Calculated properties

Bi3 Ga1 Hf2 (P-4m2), biaxially strained by -1.5% in the (001) plane
functional: DFT-r2SCAN
relative change in the (001) interplanar spacing: 0.906 %

Ag1 Au1 Ba2 Se2 Te4 Y2 (Amm2)
functional: DFT-HSE06
theoretical minimum direct band gap: 1.759 eV

Ag1 Ga1 Hg2 Se4 (I-42m), constrained to the AgCd2GaSe4 lattice
functional: DFT-HSE06
theoretical electronic band gap: 0.61 eV

ordered GeSe0.5Te0.5 (Pmm2)
functional: optPBE-vdW
remark: without LO-TO splitting
maximum zone-center phonon frequency (no LO-TO splitting): 170 cm-1

Au2 In1 Sb1 Sn1 (P3m1)
functional: DFT-r2SCAN
E_form: -0.07 eV atom⁻¹

Rb2TeSOF4 (Cm)
functional: r2SCAN+D4
relative permittivity εr (electronic contribution, averaged over directions): 2.498
n_avg (long-wavelength limit, mean over directions): 1.580

Pt3 Te2 (R32)
functional: DFT-PBEsol
mean density of states in a window of roughly ±0.2 eV centred on EF: 0.308 states/eV per atom
G_VRH: 37.71 GPa
isotropic Young's modulus in the Voigt–Reuss–Hill (VRH) scheme: 102.7 GPa
second-order elastic constant C11: 187.5 GPa
second-order elastic constant C12: 116.5 GPa
second-order elastic constant C13: 78.66 GPa

Mg1 N1 Zr3 (Pmmm), 4 GPa
functional: OFR2
mean density of states in a window of roughly ±0.2 eV centred on EF: 0.577 states/eV per atom

K1 O2 Rb1 Zn1 (I4mm)
functional: DFT (LDA)
theoretical minimum direct band gap: 1.939 eV

Ag1 Ba1 Ge1 (P4/nmm)
functional: DFT-HSE06
mean density of states in a window of roughly ±0.2 eV centred on EF: 0.681 states/eV per atom

Hf1 Pt3 Se10 Sn1 (P3m1), 1.5 GPa
functional: r2SCAN+D3(BJ)
a: 3.737 Å
ρ: 8.438 g/cm³
nearest-neighbor distance averaged over all atoms: 2.574 Å
mean Hf-site bond distance (CN = 6): 2.661 Å

Y2Fe2CSi2 (C2/m), at 1.5 GPa
functional: DFT-PBEsol
mean density of states in a window of roughly ±0.2 eV centred on EF: 0.464 states/eV per atom

Bi2 In4 P1 Sb1 (I-4)
functional: HSEsol
volume: 32.8 Å3/atom

K4 Pd2 Se1 Te3 (Cm)
functional: DFT-PBEsol
G_VRH: 11.14 GPa
isotropic Young's modulus in the Voigt–Reuss–Hill (VRH) scheme: 29.14 GPa
maximum phonon frequency at Γ (simulation cell): 213.7 cm-1
K2PdSe2–K2PdTe2 mixing energy (Immm endmembers as reference): 8.516 meV atom⁻¹
ν (Hill average): 0.308
longitudinal sound velocity vl (polycrystalline): 2.977 km/s

Au1 Ba4 (Pm-3m)
functional: SevenNet-0 (machine-learned potential)
K0: 21 GPa

Mg4 Ni1 Rh1 (Cmmm), biaxially strained by -3% in the (010) plane, cell otherwise fixed
functional: r2SCAN-L
theoretical electronic band gap: 0.00 eV

Bi1 In2 Te1 (R-3m)
functional: DFT-HSE06
volume: 30.1 Å3/atom

F6 Mo1 Sr1 (P312), biaxially strained by +0.8% in the (11-20) plane
functional: BLYP
maximum local spin moment: 1.062 μB

C1 Nb1 Zr2 (Cmcm), biaxially strained by +2% in the (010) plane
functional: DFT-r2SCAN
mean density of states in a window of roughly ±0.2 eV centred on EF: 0.857 states/eV per atom
elastic strain energy: 11.42 meV atom⁻¹
half-trace of the in-plane stress tensor (compression negative): 5.289 GPa

Al1 B1 Hf1 Ti2 (P4/mmm)
functional: HSEsol
theoretical electronic band gap: 0.00 eV

Ag1 Cs2 Li1 O4 Th1 (Cm)
functional: DFT (LDA)
remark: doubtful
hole conductivity effective mass (directional harmonic mean): 2.282 m_0

In1 N1 Ti3 (Pmmm)
functional: DFT-PBEsol
lowest optical phonon frequency at Γ (imaginary shown as negative): 116.0 cm-1
electron-phonon coupling constant λ: 0.545
electron MFP at 300 K: 3.036 nm

ZrGeO4 (zirconium germanate) (Pmn21)
functional: DFT-PBEsol
ε(0): 22.6

La3 Lu1 S6 (P3m1)
functional: PET-OMAD-S+D3(BJ) (machine-learned potential)
remark: doubtful: it relaxed to a cell whose proportions differ from the given one's by over 8%
volume: 23.5 Å3/atom